Computed values

MACE-MPA-0 (machine-learned potential) predicts that C15 ZrV2 (-1.2% biaxial strain parallel to (001)) has a total energy per atom referenced to zero strain of 1.589 meV atom⁻¹ and a mean in-plane normal stress in the tension-positive convention of -1.351 GPa. GFN1-xTB (tight binding) predicts that monoclinic ordered NbMoSe2.5S0.5 in Pm (+2.4% biaxial strain parallel to (001)) has an average volume per atom of 19.4 Å3/atom. r²SCAN predicts that cubic titanium in Fm-3m has a bulk modulus B0 of 112 GPa. In the lab, Ti (α (hcp), P63/mmc) shows a bulk modulus of 105.1 GPa. PBE gives PTaO4 in Cmcm (on the lattice of PVO4) a lowest zone-center optical phonon frequency (negative if imaginary) of -229.3 cm⁻¹. PBE+D3(BJ) gives Ca2H2ClBr in P4mm (-3% biaxial strain in the (001) plane) a cell length a of 3.692 Å, a c-axis lattice parameter of 7.683 Å, a mass density of 3.132 g/cc, a mean nearest-neighbor separation of 2.473 Å, a smallest first-neighbour distance of hydrogen of 2.250 Å and a distance from hydrogen to the furthest atom in its first coordination sphere of 2.288 Å. PBE0@PBE predicts that Li4GeO4 in Cmcm has a computed VBM–CBM gap of 6.86 eV. PW91 predicts that orthorhombic Hf1 O6 Pb2 Sn1 in Pmm2 has a computed smallest valence-to-conduction band gap at the same k-point of 2.223 eV. LDA gives orthorhombic ordered MoTa0.5Nb0.5O4 in Cmm2 a distance from oxygen to the furthest atom in its first coordination sphere of 2.074 Å. PBEsol gives rhombohedral ordered EuS0.5Se0.5 in R-3m a magnetization M of 3.49 Bohr magnetons per atom. PBE gives Al3Ti2 in R-3m a lowest zone-center optical phonon frequency (negative if imaginary) of 87.68 cm⁻¹. r²SCAN gives monoclinic C1 N4 Ta4 V1 in Cm ([001] axis strained uniaxially by -1.5%) an electronic density of states near the Fermi level (within about 0.2 eV) of 0.389 states/eV per atom, a total energy per atom referenced to zero strain of 3.960 meV atom⁻¹ and a uniaxial stress (+ tensile, − compressive) of -7.729 GPa. SevenNet-l3i5 (machine-learned potential) gives Ga5P4As in R3m (-1.6% uniaxial strain along [1-100]) a total energy per atom referenced to zero strain of 1.696 meV atom⁻¹ and a uniaxial stress (+ tensile, − compressive) of -1.583 GPa. MACE-MPA-0 (machine-learned potential) predicts that rhombohedral B1 La1 Ni2 O6 in R32 (remark: doubtful: it relaxed to a cell whose proportions differ from the given one's by over 8%; without LO-TO splitting) has a highest Γ-point phonon frequency of 1058 cm⁻¹. PBEsol gives tetragonal ordered W0.5Mo0.5O3 in P4cc (+2% biaxial strain parallel to (110)) (remark: doubtful) an electron effective mass of 0.28 m₀. PBE gives tetragonal Ge1 S4 Sb2 in I-4m2 an average volume per atom of 23.5 Å3/atom. PBE predicts that tetragonal Li2 S4 Sn1 Sr1 in I-42m has a mh* (harmonic average over directions) of 0.897 m₀. SCAN predicts that spinel cadmium dichromium tetraoxide (AFM stacking of FM (001) layers) (remark: doubtful: it includes the strain energy of another functional's geometry) has an energy referenced to the state obtained from a ferromagnetic (FM) initial guess of 1.18 meV per Cr atom. r²SCAN predicts that rhombohedral ordered Ge0.2Si0.8C in R3m has a computed VBM–CBM gap of 2.08 eV. PBE gives B20 RuGe in P213 (remark: doubtful: it includes the strain energy of another functional's geometry) a formation energy of -0.20 eV atom⁻¹. PBEsol gives rhombohedral Nd1 Te2 Tl1 in R-3m an electronic density of states near the Fermi level (within about 0.2 eV) of 1.491 states/eV per atom, an average vF of 0.846 10⁵ m/s, an electron spin polarization in an energy window around EF of 95.46 % and a largest local spin magnetic moment μ_spin of 3.023 μB. PBEsol gives SnO2 in C2 (remark: doubtful) a mh* (harmonic average over directions) of 6.155 m₀. MACE-MPA-0 (machine-learned potential) predicts that CoNi3GeSi3 in Pm (+2.4% biaxial strain in the (001) plane) has an average volume per atom of 12.6 Å3/atom. r²SCAN gives GeSiO4 in F-43m a computed smallest valence-to-conduction band gap at the same k-point of 4.966 eV. PBE+D3(BJ) predicts that orthorhombic ordered Ga0.5Al0.5P in Pmc21 ([001] axis strained uniaxially by -1.2%) has a mh* (harmonic average over directions) of 0.324 m₀. rev-vdW-DF2 gives monoclinic ordered Hf0.5Ti0.5S2 in P2/m (sheared by +2.25% between the [010] and [001] axes) a lowest zone-center optical phonon frequency (negative if imaginary) of -85.52 cm⁻¹. RPBE gives tetragonal ordered Rb0.5Li0.5BaCl3 in P4/mmm (external pressure of 3 GPa) a computed smallest valence-to-conduction band gap at the same k-point of 4.020 eV. PBE0@PBE gives hexagonal Mg2 O3 Zn1 in P-6m2 a computed smallest valence-to-conduction band gap at the same k-point of 4.990 eV. PBE predicts that rhombohedral ordered AlP0.6As0.4 in R3m (at the lattice parameters of Ga5P3As2) has an electron effective mass of 0.33 m₀. rSCAN predicts that orthorhombic Hf1 O8 Si1 Sn2 in Pmmm (biaxially strained by +2% in the (001) plane, cell otherwise fixed) has a mh* (harmonic average over directions) of 2.064 m₀. SevenNet-l3i5 (machine-learned potential) predicts that trigonal B1 Nb4 P1 Se2 in P-3m1 (remark: doubtful: it relaxed to a cell whose proportions differ from the given one's by over 8%) has an average volume per atom of 16.6 Å3/atom. LDA predicts that PbGe3 in R3m has a formation energy of 0.16 eV atom⁻¹. PBE gives rhombohedral Cd6 Hg1 Te7 in R3m ([0001] axis strained uniaxially by +3%) a cell length a of 4.655 Å, a c-axis lattice parameter of 82.79 Å, a mass density of 5.669 g/cc, a mean nearest-neighbor separation of 2.879 Å, a smallest first-neighbour distance of tellurium of 2.878 Å and a distance from tellurium to the furthest atom in its first coordination sphere of 2.917 Å.